Within PET-OMat-S+D3(BJ) (machine-learned potential), TiGeTe$_6$ (C2/m, no. 12) is found to have an E$_{form}$ of -0.30 eV/atom.

Within PET-OMat-S (machine-learned potential), Mn6Ga5Al (Cmmm) is found to have an E$_{form}$ of -0.17 eV/atom.

CoPtNiAl (R3m) was studied in LDA (remark: doubtful: it includes the strain energy of another functional's geometry), where its E$_{form}$ equals -0.18 eV/atom.

Within GGA-PBEsol, LiGdO2 (Pnma) is found to have an E$_{form}$ of -2.96 eV/atom.

SrMgSn (Pnma) was studied in SCAN+rVV10 (remark: doubtful: it includes the strain energy of another functional's geometry), where its E$_{form}$ equals -0.66 eV/atom.

Al$_8$CuRu$_3$ (Immm, no. 71) was studied in BEEF-vdW (remark: doubtful: it includes the strain energy of another functional's geometry), where its E$_{form}$ equals -0.52 eV/atom.

Within PET-OMat-S (machine-learned potential), Tl$_2$KBr$_3$ (Immm, no. 71) is found to have an E$_{form}$ of -1.29 eV/atom.

Co$_4$Zr$_3$Ge$_4$ (Immm, no. 71) was studied in GGA-PBEsol, where its E$_{form}$ equals -0.72 eV/atom.

Within SevenNet-l3i5 (machine-learned potential), Al$_2$PdZr$_2$ (P4/mbm, no. 127) is found to have an E$_{form}$ of -0.58 eV/atom.

Al$_2$Ga$_2$In$_2$PN$_5$ (C2, no. 5) was studied in PET-OMat-S (machine-learned potential), where its E$_{form}$ equals -0.46 eV/atom.

Within PET-OMat-S (machine-learned potential), GaTi$_5$Sb$_2$ (I4/mcm, no. 140) is found to have an E$_{form}$ of -0.53 eV/atom.

Within HSE, InAlGa3Sb5 (Cm) (remark: doubtful: it includes the strain energy of another functional's geometry) is found to have an E$_{form}$ of -0.24 eV/atom.

W$_2$O$_3$IBr$_3$ (Cm, no. 8) was studied in TM (remark: doubtful: it includes the strain energy of another functional's geometry), where its E$_{form}$ equals -1.29 eV/atom.

Within PET-OMAD-S (machine-learned potential), AlGaInTe$_4$ (I$\bar{4}$, no. 82) is found to have an E$_{form}$ of -0.25 eV/atom.

scandium arsenate (Cmcm, no. 63) was studied in GAM, where its E$_{form}$ equals -2.03 eV/atom.

Within AM05, PtCuAuLa (Cmc2$_1$, no. 36) (remark: doubtful: it includes the strain energy of another functional's geometry) is found to have an E$_{form}$ of -0.58 eV/atom.